* zinc blende HgSe, (110)-oriented surface, 4.3 Å thick: r2SCAN+rVV10 (remark: doubtful: it includes the strain energy of another functional's geometry) E_surf 0.25 J/m^2
* In2Ga4AsP5 [Cm]: DFT (PBEsol) atomic volume 22.2 Å³/atom
* Hf2SSe2Te [P3m1], neutral Te vacancy, under +1.2% of biaxial strain in the (0001) plane (on the ordered crystal's own axes), 24-atom cell: PBE+D3(BJ) (remark: doubtful) N(E) within ~0.4 eV of E_F 0.337 states/eV per atom
* orthorhombic Sn2SiGeO8 [Imm2]: DFT (LDA) atomic volume 10.2 Å³/atom